Within HSE06, a neutral missing Ga atom (Va(Ga)) in MgV2Ga4 (I4/mmm) (28-atom simulation cell) is found to have a density of states within about 0.4 eV of the Fermi level of 0.345 states/eV per atom.

Within PBEsol, Co4CuGa5 (P4/mmm) is found to have a density of states within about 0.2 eV of the Fermi level of 0.511 states/eV per atom, a spin polarisation near the Fermi level of 5.10 %, a shear modulus (Hill average) of 67.73 GPa, a Young's modulus (Hill average) of 180.1 GPa, an elastic constant C11 of 225.0 GPa and an elastic constant C12 of 149.6 GPa.

A (110) slab of Cs2TiF6 (cesium hexafluorotitanate(IV)) (Fm-3m) (12.7 Å slab) was studied in HISS+SOC, where its theoretical band gap equals 8.13 eV.

Within r2SCAN, a Nb-on-Cu substitution (NbCu) in delafossite YCuO2 (R-3m) (25% Nb doping) (remark: doubtful: the cells may differ in a second way, such as a distortion that only some of them made, so their differences needn't come from the stated change) is found to have a largest spin moment on one atom of 0.858 μB.